Simulation summary

Calculations on Ga5As3S3 (Cm) (temperature: 300, grain: 20) with r²SCAN+rVV10 yield a lattice thermal conductivity in its best direction at 300 K by the Boltzmann equation in r2SCAN of 14.06 W/(m K), a mean lattice thermal conductivity with one isotope of each element at 300 K by the Boltzmann equation in r2SCAN of 13.17 W/(m K), a share of the heat-carrying phonons' scattering that is by four-phonon collisions at 300 K by the Boltzmann equation in r2SCAN of 6.2 %, a free path beyond which half of the heat is carried at 300 K by the Boltzmann equation in r2SCAN of 172.6 nm, a lattice thermal conductivity along a at 300 K by the Boltzmann equation in r2SCAN of 14.00 W/(m K) and a lattice thermal conductivity along b at 300 K by the Boltzmann equation in r2SCAN of 11.42 W/(m K). With r²SCAN, we obtain for K3SbTe3 (P213) a lattice thermal conductivity in its best direction at 300 K by the Boltzmann equation in r2SCAN of 0.24 W/(m K). Calculations on Mg2InAsN4 (Pmn21) with r²SCAN yield a lattice thermal conductivity in its best direction at 300 K by the Boltzmann equation in r2SCAN of 40.34 W/(m K). With r²SCAN, we obtain for the gadolinium gallium oxide Gd3GaO (Pnma) (temperature: 300) (remark: without scattering by electrons or spins; metallic, and in good metals electrons carry most of the heat; the lattice part leaves out scattering by electrons, so may be too high) a lattice thermal conductivity in its best direction at 300 K by the Boltzmann equation in r2SCAN of 2.41 W/(m K), a mean lattice thermal conductivity with one isotope of each element at 300 K by the Boltzmann equation in r2SCAN of 2.11 W/(m K), a lattice thermal conductivity along a at 300 K by the Boltzmann equation in r2SCAN of 2.01 W/(m K), a lattice thermal conductivity along b at 300 K by the Boltzmann equation in r2SCAN of 2.41 W/(m K) and a lattice thermal conductivity along c at 300 K by the Boltzmann equation in r2SCAN of 1.87 W/(m K). With r²SCAN, we obtain for kyawthuite (BiSbO4) a lattice thermal conductivity in its best direction at 300 K by the Boltzmann equation in r2SCAN of 10.64 W/(m K). Calculations on ordered Mg0.5Hg0.5Te (I-42d) (temperature: 300) with r²SCAN+rVV10 yield a lattice thermal conductivity in its best direction at 300 K by the Boltzmann equation in r2SCAN of 0.72 W/(m K), a mean lattice thermal conductivity with one isotope of each element at 300 K by the Boltzmann equation in r2SCAN of 0.70 W/(m K), a share of the heat-carrying phonons' scattering that is by four-phonon collisions at 300 K by the Boltzmann equation in r2SCAN of 33.4 %, a free path beyond which half of the heat is carried at 300 K by the Boltzmann equation in r2SCAN of 27.7 nm, a lattice thermal conductivity along a at 300 K by the Boltzmann equation in r2SCAN of 0.68 W/(m K) and a lattice thermal conductivity along b at 300 K by the Boltzmann equation in r2SCAN of 0.68 W/(m K). Calculations on the magnesium arsenide MgAs2 (I4122) with r²SCAN yield a lattice thermal conductivity in its best direction at 300 K by the Boltzmann equation in r2SCAN of 9.18 W/(m K) and a share of the lattice thermal conductivity in r2SCAN at 300 K that is left in grains of 50 nm of 45.9 %. With r²SCAN+rVV10, we obtain for the calcium cadmium sulfide CaCd2S3 (Imm2) a lattice thermal conductivity in its best direction at 300 K by the Boltzmann equation in r2SCAN of 5.78 W/(m K).